clean a-HfO2 surface, reaction [C6H6N]* + MoO2Cl2 → Cl* + [C6H6N]MoO2Cl at a full inhibitor layer of aniline (bound by aniline → C6H6N* + H*; 1.7 per nm²), surface cell area 1.19 nm²; HSE06-D3(BJ)//r²SCAN+rVV10 (remark: not checked against measurements; one patch of a glass that a learned potential made); reaction energy (from the separated reactants to the adsorbed products) -1.18 eV; reaction energy (from the separated reactants to the separated products) -0.19 eV
bare TiN(100), reaction Mo(cht)(CO)3 → Mo(cht)(CO)2* + CO* (Mo(cht)(CO)3 = tricarbonyl(cycloheptatriene)molybdenum) at a full inhibitor layer of 3-hexyne (bound by hexyne → C6H9* + ½ H2; 2.8 per nm²), 1.78 nm² cell; r²SCAN+rVV10 (remark: not checked against measurements; from a constrained structure, not a true saddle); transition-state energy (relative to the separated reactants) 1.18 eV; activation barrier (from the adsorbed state) 1.86 eV; shift of the transition-state energy by the inhibitor (inhibited less uninhibited surface, each at its best site) 2.24 eV
dried amorphous SiO2, with strained, exposed Si and 1.4 free OH per nm², reaction O-H* + RuCp2 → O-Ru(C5H5)* + CpH (RuCp2 = bis(cyclopentadienyl)ruthenium), 1.45 nm² cell; ωB97M-V//r²SCAN+rVV10 (remark: not checked against measurements; one patch of a glass that a learned potential made; the slab has a lower form); reaction energy (from the separated reactants to the adsorbed products) 0.63 eV; reaction energy (from the separated reactants to the separated products) 2.07 eV; desorption energy of the gaseous product 1.44 eV
clean ruthenium (0001) surface, bis(ethylcyclopentadienyl)ruthenium adsorbed on a full inhibitor layer of benzoic acid (bound by PhCOOH → C7H5O2* + ½ H2; 1.9 per nm²), in-plane cell area 1.57 nm², pressure of the gas 10 Pa; transition-state theory on r²SCAN+rVV10 (remark: not checked against measurements; with estimated vibrations); log10 of the equilibrium fractional coverage by the intact molecule, ignoring reactions (250 °C) -6.0